With DD-RSH-CAM, we obtain for La on Sn's site in Zn2SnO4 (P4122) (remark: this method missed its lab check) a lowest thermodynamically stable charge state of -1 e.
With RPBE//r2SCAN+rVV10, we obtain for the reaction O-H* + SiH2(NEt2)2 → O-SiH2(NEt2)* + HNEt2 (first ligand exchange) on chlorinated α-Al$_2$O$_3$(0001) with 5.1 terminal Cl/nm² and 5.1 bridging OH/nm² (1.37 nm² simulation cell) (remark: r2SCAN+rVV10 missed its lab check on barriers) an activation barrier, largest rise from a minimum to a saddle of 3.74 eV, a transition-state energy relative to the separated reactants of 3.19 eV and a reverse barrier (largest rise from a minimum to a saddle) of 3.95 eV.
With DFT-PBEsol, we obtain for grain boundary diffusion of B along the Σ3(112)[1$\bar{1}$0] symmetric tilt boundary of fcc Rh (remark: the same calculation in r2SCAN missed its lab check) an E$_{seg}$ relative to the most stable bulk Rh site (negative = bound) of -1.25 eV.
Calculations on the Si(OSiH$_3$)F$_2$-OSiH$_3$ cluster model of SiO$_2$ at the fourth transition state of its aqueous Si-O bond cleavage by F⁻ (4 further explicit waters, etchant at 1 mol/L, associative path; at this point: Si-O breaks) with B3LYP-D4/C-PCM yield a r(Si–O_leaving) of 2.486 Å and an abs(ν$_{imag}$) of 48 cm^-1.
With HSE06-D3//r2SCAN+rVV10, we obtain for aniline adsorbed on fluorinated wurtzite ZnO(0001), with 5.6 bridging F per nm² (not dissociated, surface concentration 0.92E14 cm-2) (remark: not checked against measurements; the slab has an unscreened polarization field; a bond of the surface opens) an adsorption energy E$_{ads}$ (negative = exothermic) of -2.14 eV.
With DFT-PBEsol, we obtain for randomly distributed F_Ni substitutional defects in Al1 Ni1 (Pm$\bar{3}$m) (2.8 defects per 100 lattice sites, i.e. 6% of the Ni sublattice) (remark: many defects may have changed form on relaxing) a calculated density of 5.85 g cm⁻³ and a ΔV/V$_0$ vs. the defect-free crystal with equal site count (uncertainty ≥ 0.5 percentage points) of 1.2 %.
Calculations on the oxygen vacancy near the interface between Al$_2$O$_3$ and In-terminated InAs(001) (0.4 Å into the amorphous Al2O3 from interface 1, the upper cation-terminated (001) face of InAs against Al2O3, total charge 0, reaction: the O vacancy + H2 → 2 H on its cations) with r2SCAN+rVV10 (remark: one path at one site in one model; the H2 is bound to the site; an end point may not be fully relaxed; may include a change elsewhere in the stack; the path dips below its start; the reactants have a lower arrangement; not checked against measurements) yield an initial-state energy relative to the isolated neutral site and gas-phase H$_2$ of 0.37 eV.
With r2SCAN+rVV10, we obtain for a single Au atom adsorbed on Cu(110) at a biaxial strain of −3% a nearest Cu neighbor distance in the transition-state geometry of the most favorable hop of 2.43 Å, a h$_{TS}$ of the easiest hop (zero at the clean surface's outermost atom) of 1.40 Å, a Bader charge at the transition state of the lowest-barrier hop of -0.39 e and a size of the adatom's Hirshfeld spin moment at the activated state of the easiest hop of 0.00 μ_B.
With DFT (LDA), we obtain for Pca2₁ ZrO$_2$ with 6.25% Sr on cation sites, compensated by vacancies on 3.12% of O sites (epitaxially strained to the (111) plane of the polar phase at -2% biaxial strain, in its own lowest-energy orientation, single Zr$_{30}$Sr$_2$O$_{62}$ SQS) (remark: not checked against measurements) a pseudocubic lattice parameter, shortest axis of 5.027 Å, a length of the middle pseudocubic axis of 5.075 Å and a long-axis lattice parameter of the pseudocubic cell of 5.160 Å.
With r2SCAN+rVV10 with PBEsol's Born charges and ε∞, we obtain for anatase TiO$_2$ co-doped with 1 B and 1 Ta on Ti sites per 16 formula units (lowest in energy of the arrangements tried, relaxed to σ$_{ij}$ = 0, P1 space group, ideal anatase frame with a ≤ b, one domain, fixed-strain response at 0 K) (remark: this method missed its lab check; the cell is polar, so this may be a frozen ferroelectric's response) a large-signal permittivity along b over ±1 MV/cm of 51.3, an induced polarization ΔP$_b$ at 1 MV/cm (E ∥ b, polarity with the weaker response) of 4.43 μC cm⁻², an energy storage density at 1 MV/cm along b, in the stiffer direction of 2.20 J/cm³, a b-axis polarization induced by a 1 MV/cm field of the softer polarity of 4.47 μC cm⁻² and a stored energy density U under an electric field of 1 MV/cm in the more polarizable sense along b of 2.23 J/cm³.
Calculations on an Al substitutional on Si paired with interstitial H (Al$_{\mathrm{Si}}$–H$_{\mathrm{i}}$) in O4 Si1 Zr1 (I4$_1$/amd) (charge +1, spin 1/2, about C1 symmetry, nucleus: O with 1 Si at 1.63 Å and 2 Zr at 2.12 to 2.33 Å, 2.85 Å from the atom with the most spin) with DD-PBE0 on HSE06 geometries yield a ¹⁷O hyperfine coupling (A$_{xx}$ + A$_{yy}$ + A$_{zz}$)/3 of -3.96 MHz, an anisotropic ¹⁷O hyperfine coupling constant b (A∥ = a + 2b) of -4.17 MHz and a N↑ − N↓ in the atom's Voronoi cell of 0.021 electrons.
Calculations on the second transition state in the aqueous cleavage of the Si-O bond of Si(CF3)(OH)2-OSiH3 (a cluster model of a low-k film or a silane's monolayer) by OH⁻ (3 further explicit waters, etchant at 1 mol/L, associative path; at this point: Si-O breaks) with ωB97M-V/SMD//B3LYP-D4 yield a Si-O Wiberg bond order (bond to the leaving group) of 0.18, an IAO net charge q(Si) of the central atom of 1.75 e and a q$_{IAO}$(leaving O) of -1.03 e.
Calculations on C on As's site next to Sn on In's site in CuAu-I ordered InGaAs2 (P-4m2) (In and Ga in alternate (001) planes (the real alloy is mostly random), charge 0, Cs symmetry, local vibrational mode: the 3rd highest of 3, mainly a stretch of In-C) with DFT-r2SCAN yield a mode frequency (harmonic) of 503 cm^-1, an ω$_{harm}$ (64-site cell, 1 k-point) of 490 cm^-1 and a harmonic frequency with ¹³C substituted for ¹²C at the defect C atom of 484 cm^-1.
Calculations on an ordered monolayer of the thiol C12H10S (R-SH → RS* + ½ H2, R = biphenyl-4-yl) on adsorbate-free Ir(111) surface (3.93 molecules per square nanometre, with 2 in the computational cell) with rev-vdW-DF2 (remark: not checked against measurements; a thicker slab probably binds a little more strongly) yield a monolayer formation energy per molecule from the uncoated substrate and the vapor (negative values favorable) of -2.27 eV and a reaction energy per unit area relative to the uncoated surface and gas-phase molecules (negative = favorable) of -8.9 eV/nm².
With DFT-r2SCAN, we obtain for an O atom (bonded to 2 Ga and 1 Zn; 2.78 Å from the defect) at an O vacancy with one H 3.9 Å away (charge -1; as H on metal; the missing O was bonded to 2 Ga and 2 Zn; the metals nearest to the vacant site are Ga at 1.4 Å, Ga at 1.7 Å, Ga at 2.1 Å, Ga at 3.0 Å and Ga at 3.6 Å) in amorphous GaZnO_x (Ga/Zn = 5/1) (remark: such values missed their lab check; a learned potential made the glass; metals trap two of the electrons) a C_Q(¹⁷O) of 4.01 MHz and a η (EFG) of 0.46.
Calculations on a Ga atom (neighbours O at 1.84, 1.92, 2.00 and 2.02 Å; H at 1.75 Å; nearest metal In at 3.04 Å; 1.75 Å from the defect) at an O vacancy holding one H (charge +1; as H on metal; the missing O was bonded to 2 In and 1 Ga; nearest metals Ga at 1.8 Å, In at 2.2 Å, In at 2.3 Å, In at 3.6 Å and Ga at 3.7 Å) in amorphous In-Ga-Zn oxide (In:Ga:Zn = 3:2:1) with r2SCAN ΔSCF (remark: not checked against measurements; a learned potential made the glass; without the cell's charged background, about 0.2 eV higher per unit of positive charge) yield a XPS chemical shift ΔE$_b$ of the Ga 2p level relative to its mean in the defect-free film of -0.07 eV.